With DFT-HSE06, we obtain for M-fergusonite NbLuO4 (-2% uniaxial strain parallel to [010]) a longest distance from O to its first shell of neighbours of 1.912 Å and a mean transverse strain of 0.410 %.
With HSE06+D3, we obtain for SeO2 in Pmc21 (at 4 GPa) a longest distance from O to its first shell of neighbours of 1.784 Å and a change in volume of -13.16 %.
With DFT-r2SCAN, we obtain for In2Ga2ZnCuO8 in Pm (+1% uniaxial strain along [010]) a longest distance from O to its first shell of neighbours of 2.220 Å and a mean transverse strain of -0.400 %.
With HSE06+D3, we obtain for beta-TeO2 (+1.6% uniaxial strain parallel to [001]) a longest distance from O to its first shell of neighbours of 2.124 Å.
With HSE06+D3, we obtain for CO2 in Pbcn (at 1 GPa) a longest distance from O to its first shell of neighbours of 1.161 Å and a change in volume of -10.11 %.
With DFT-r2SCAN, we obtain for Ta3O8 in Pmma a longest distance from O to its first shell of neighbours of 2.121 Å.
Calculations on C7H3ClN2O2 in P-1 with HSE06+D3 yield a longest distance from O to its first shell of neighbours of 1.221 Å.
Calculations on C2H18CdN2O12S2 in P-1 (+1.6% (001) biaxial strain) with HSE06+D3 yield a longest distance from O to its first shell of neighbours of 1.481 Å.
Calculations on monoclinic TaBiBa2O6 (-1% uniaxial strain parallel to [100]) with DFT-PBEsol yield a longest distance from O to its first shell of neighbours of 1.996 Å and a mean transverse strain of 0.293 %.
With DFT-r2SCAN, we obtain for CaTi2O4 in Cmcm a longest distance from O to its first shell of neighbours of 2.377 Å.
With DFT-r2SCAN, we obtain for Bi3SbO2S4 in Cm (at 6 GPa) a longest distance from O to its first shell of neighbours of 2.206 Å and a change in volume of -14.68 %.
Calculations on Li2O in Pnma (-1.5% uniaxial strain parallel to [001]) with DFT-HSE06 yield a longest distance from O to its first shell of neighbours of 2.087 Å and a mean transverse strain of 0.246 %.
With HSE06+D3, we obtain for C9H11ClN2O in P-1 (at 1.5 GPa) a longest distance from O to its first shell of neighbours of 0.980 Å and a change in volume of -9.153 %.
Calculations on C3H20N4O10 in Fmm2 with r²SCAN+D3(BJ) yield a longest distance from O to its first shell of neighbours of 1.289 Å.
Calculations on ZrTi2GeO8 in Cm (at 5 GPa) with DFT-r2SCAN yield a longest distance from O to its first shell of neighbours of 2.431 Å and a change in volume of -2.448 %.
With DFT-r2SCAN, we obtain for CdBiAsO5 in P-1 (-3% biaxial strain in the (001) plane) a longest distance from O to its first shell of neighbours of 2.440 Å and a strain normal to the (001) plane of 1.937 %.
Calculations on Ta2Sr2O7 in Cmc21 (-0.75% uniaxial strain parallel to [010]) with DFT-r2SCAN yield a longest distance from O to its first shell of neighbours of 2.175 Å and a mean transverse strain of 0.113 %.
Calculations on C6H14N4O4S2 in P-1 (at 2 GPa) with HSE06+D3 yield a longest distance from O to its first shell of neighbours of 1.436 Å and a change in volume of -12.17 %.
With DFT-PBEsol, we obtain for In2BiLaO6 in Pmn21 (-1% (010) biaxial strain) a longest distance from O to its first shell of neighbours of 2.552 Å and a strain normal to the (010) plane of 1.021 %.
Calculations on UBa2Na2O2S4 in P-1 (+2.4% uniaxial strain parallel to [001]) with DFT-HSE06 yield a longest distance from O to its first shell of neighbours of 1.848 Å.
Calculations on MoCuO4 in Cmcm (+2.4% uniaxial strain parallel to [100]) with DFT-HSE06 yield a longest distance from O to its first shell of neighbours of 2.010 Å and a mean transverse strain of -0.852 %.
With DFT-r2SCAN, we obtain for Sc3LaO6 in Imm2 (-0.5% (010) biaxial strain) a longest distance from O to its first shell of neighbours of 2.227 Å and a strain normal to the (010) plane of 0.455 %.
With rVV10, we obtain for C17H13F3O5S in P-1 a longest distance from O to its first shell of neighbours of 1.612 Å.
With HSE06+D3, we obtain for C6H7N3OS in P21/c (at 1 GPa) a longest distance from O to its first shell of neighbours of 1.251 Å and a change in volume of -7.283 %.
Calculations on C6H14F2N2O10Sn2 in P-1 (at 2 GPa) with r²SCAN+rVV10 yield a longest distance from O to its first shell of neighbours of 1.272 Å and a change in volume of -6.473 %.
Calculations on C20H18F2N2O4 in P-1 (at 1 GPa) with rVV10 yield a longest distance from O to its first shell of neighbours of 1.268 Å and a change in volume of -4.847 %.
With DFT-HSE06, we obtain for Li2Si3O7 in Pbcm (-0.8% uniaxial strain parallel to [100]) a longest distance from O to its first shell of neighbours of 1.657 Å and a mean transverse strain of 0.202 %.
Calculations on NbTa3O10 in Cm (-0.8% (001) biaxial strain) with DFT-HSE06 yield a longest distance from O to its first shell of neighbours of 2.212 Å and a strain normal to the (001) plane of 0.526 %.
Calculations on CaSeO3 in P21/c (+1.5% (010) biaxial strain) with DFT-r2SCAN yield a longest distance from O to its first shell of neighbours of 1.725 Å and a strain normal to the (010) plane of -0.647 %.
With r²SCAN+D3(BJ), we obtain for CH3F2NOS in P-1 a longest distance from O to its first shell of neighbours of 1.415 Å.
With DFT-PBEsol, we obtain for TeSe3O in P1 (at 4 GPa) a longest distance from O to its first shell of neighbours of 2.065 Å and a change in volume of -12.43 %.
With DFT-HSE06, we obtain for MgGeO3 in Pbca (-0.75% (001) biaxial strain) a longest distance from O to its first shell of neighbours of 1.801 Å and a strain normal to the (001) plane of 0.637 %.